Calculated properties

PBE0-D3(BJ)/SMD//B3LYP-D4 with no outer waters gives the aqueous conversion of [SbCl4(H2O)]⁻ (distorted square pyramidal, singlet) to [SbCl4]⁻ (seesaw, singlet) (balanced by liquid water) (remark: not checked against measurements) a standard Gibbs free energy change at 25 °C of -10.6 kJ/mol.
r²SCAN-D4/SMD//B3LYP-D4 with no outer waters gives the aqueous conversion of [Cu(NO3)2(H2O)2]⁻ (tetrahedral, singlet, ligand bound by 2 O) to [Cu(NO3)2]⁻ (linear, singlet, ligand bound by 2 O) (balanced by liquid water; ligand, in any protonation state: nitrate) (remark: not checked against measurements) a standard Gibbs free energy change at 25 °C of -8.6 kJ/mol.
PBE0-D3(BJ)/SMD//B3LYP-D4 with no outer waters predicts that the aqueous conversion of [Ga(C2H2O2S)(H2O)4]⁺ (octahedral, singlet, ligand bound by 1 carboxyl O and 1 thiol S) to [Ga(C2H2O2S)(H2O)3]⁺ (trigonal bipyramidal, singlet, ligand bound by 1 carboxyl O and 1 thiol S) (balanced by liquid water; ligand, in any protonation state: thioglycolate) (remark: not checked against measurements) has a standard Gibbs free energy change at 25 °C of 2.5 kJ/mol.
ωB97M-V/SMD//B3LYP-D4 with no outer waters predicts that the conversion of singlet octahedral [In(OH)3(H2O)3] to singlet trigonal bipyramidal [In(OH)3(H2O)2] in aqueous solution (balanced by liquid water) (remark: not checked against measurements) has a standard Gibbs free energy change at 25 °C of -3.4 kJ/mol.
r²SCAN-D4/SMD//B3LYP-D4 with no outer waters predicts that the aqueous conversion of [VO(C6H5O2)(OH)2] (tetrahedral, singlet, ligand bound by 1 phenolic O, protonated at phenolic O) to [VO(C6H4O2)(OH)(H2O)2] (octahedral, singlet, ligand bound by 2 phenolic O) (balanced by liquid water; ligand, in any protonation state: catecholate) (remark: not checked against measurements) has a standard Gibbs free energy change at 25 °C of 8.8 kJ/mol.
r²SCAN-D4/SMD//B3LYP-D4 with no outer waters predicts that the aqueous conversion of [Fe(NH3)6]²⁺ (octahedral, quintet) to [Fe(NH3)6]²⁺ (octahedral, singlet) (remark: not checked against measurements) has a standard Gibbs free energy change at 25 °C of 35.7 kJ/mol.
PBE0-D3(BJ)/SMD//B3LYP-D4 with no outer waters gives the aqueous conversion of [Fe(C6H5N3)(H2O)5]³⁺ (octahedral, sextet, ligand bound by 1 ring N, protonated at ring N) to [Fe(C6H6N3)(OH)(H2O)4]³⁺ (octahedral, sextet, ligand bound by 1 ring N, protonated at ring N ×2) (balanced by liquid water; ligand, in any protonation state: benzotriazole) (remark: not checked against measurements) a standard Gibbs free energy change at 25 °C of 30.0 kJ/mol.
r²SCAN-D4/SMD//B3LYP-D4 with no outer waters gives the aqueous conversion of [BiCl4(H2O)2]⁻ (octahedral, singlet) to [BiCl4]⁻ (seesaw, singlet) (balanced by liquid water) (remark: not checked against measurements) a standard Gibbs free energy change at 25 °C of -1.9 kJ/mol.
r²SCAN-D4/SMD//B3LYP-D4 with no outer waters gives the aqueous conversion of [GeCl4(OH)(H2O)]⁻ (octahedral, singlet) to [GeCl4(OH)]⁻ (trigonal bipyramidal, singlet) (balanced by liquid water) (remark: not checked against measurements) a standard Gibbs free energy change at 25 °C of -20.3 kJ/mol.
ωB97M-V/SMD//B3LYP-D4 with no outer waters predicts that the aqueous conversion of [Ti(SO4)2(H2O)4] (pentagonal bipyramidal, singlet, ligand bound by 3 sulfuryl O) to [Ti(HSO4)2(OH)2(H2O)2] (octahedral, singlet, ligand bound by 2 sulfuryl O, protonated at sulfuryl O ×2) (balanced by liquid water; ligand, in any protonation state: sulfate) (remark: not checked against measurements) has a standard Gibbs free energy change at 25 °C of -2.5 kJ/mol.
LC-ωPBE-D3(BJ)/SMD//B3LYP-D4 with no outer waters predicts that the aqueous conversion of [TiO(C2H3O2)(OH)2(H2O)2]⁻ (distorted octahedral, singlet, ligand bound by 1 carboxyl O) to [TiO(C2H3O2)(OH)2]⁻ (tetrahedral, singlet, ligand bound by 1 carboxyl O) (balanced by liquid water; ligand, in any protonation state: acetate) (remark: not checked against measurements) has a standard Gibbs free energy change at 25 °C of -18.3 kJ/mol.
r²SCAN-D4/SMD//B3LYP-D4 with no outer waters predicts that the aqueous conversion of [CuI(H2O)3] (distorted tetrahedral, singlet) to [CuI(H2O)] (linear, singlet) (balanced by liquid water) (remark: not checked against measurements) has a standard Gibbs free energy change at 25 °C of -4.9 kJ/mol.